Computed values

formula & symmetry & theory & result \\
\hline
TaW$_{7}$ & #229 & DFT-r2SCAN & mean Bader charge (Ta) 0.85 e; mean Bader charge (W) -0.12 e \\
Ca$_{2}$Ag$_{3}$Au & #8 & DFT-r2SCAN & mean Bader charge (Ca) 1.42 e; mean Bader charge (Ag) -0.59 e; mean Bader charge (Au) -1.06 e \\
In$_{2}$Zr$_{2}$TiS$_{6}$ & #12 & DFT-r2SCAN & mean Bader charge (In) 0.76 e; mean Bader charge (Zr) 2.07 e; mean Bader charge (Ti) 1.66 e; mean Bader charge (S) -1.22 e \\
CsRb$_{2}$Np$_{3}$S$_{8}$ & #160 & r²SCAN+rVV10 & mean Bader charge (Cs) 0.82 e; mean Bader charge (Rb) 0.83 e; mean Bader charge (Np) 2.06 e; mean Bader charge (S) -1.08 e \\
La$_{2}$Pd$_{2}$Ga & #71 & DFT-r2SCAN & mean Bader charge (La) 1.35 e; mean Bader charge (Pd) -1.06 e; mean Bader charge (Ga) -0.58 e \\
Pb2 Rb3 S6 U1 & C2/m & r²SCAN+rVV10 & mean Bader charge (Rb) 0.80 e; mean Bader charge (Pb) 1.07 e; mean Bader charge (U) 2.18 e; mean Bader charge (S) -1.12 e \\
SrAuScSe3 & C2/m & DFT-r2SCAN & mean Bader charge (Sr) 1.52 e; mean Bader charge (Au) -0.11 e; mean Bader charge (Sc) 1.81 e; mean Bader charge (Se) -1.07 e \\
Rb$_{2}$NaAcCl$_{6}$ & #14 & r²SCAN+rVV10 & mean Bader charge (Rb) 0.87 e; mean Bader charge (Na) 0.89 e; mean Bader charge (Ac) 2.24 e; mean Bader charge (Cl) -0.81 e \\
Sr2CrO5 & C2/m & DFT-r2SCAN & mean Bader charge (Sr) 1.61 e; mean Bader charge (Cr) 2.18 e; mean Bader charge (O) -1.08 e \\
AgTeO$_{4}$ & #15 & DFT-r2SCAN & mean Bader charge (Ag) 1.12 e; mean Bader charge (Te) 3.35 e; mean Bader charge (O) -1.12 e \\
Zr3TiMn8 & P3m1 & DFT-r2SCAN & mean Bader charge (Zr) 1.16 e; mean Bader charge (Ti) 1.07 e; mean Bader charge (Mn) -0.57 e \\
Ca$_{3}$Cd$_{3}$PdO$_{8}$ & #166 & DFT-r2SCAN & mean Bader charge (Ca) 1.56 e; mean Bader charge (Cd) 1.24 e; mean Bader charge (Pd) 1.40 e; mean Bader charge (O) -1.22 e \\
Ca$_{3}$MgIn & #63 & DFT-r2SCAN & mean Bader charge (Ca) 1.18 e; mean Bader charge (Mg) -1.13 e; mean Bader charge (In) -2.43 e \\
BiPdPtO$_{6}$ & #163 & DFT-r2SCAN & mean Bader charge (Bi) 2.22 e; mean Bader charge (Pd) 1.54 e; mean Bader charge (Pt) 1.74 e; mean Bader charge (O) -0.92 e \\
NiPt9Cu2 & P4/mmm & DFT-r2SCAN & mean Bader charge (Ni) 0.57 e; mean Bader charge (Pt) -0.17 e; mean Bader charge (Cu) 0.50 e \\
CuZn$_{4}$Ga & #140 & DFT-r2SCAN & mean Bader charge (Cu) -0.42 e; mean Bader charge (Zn) 0.10 e; mean Bader charge (Ga) 0.01 e \\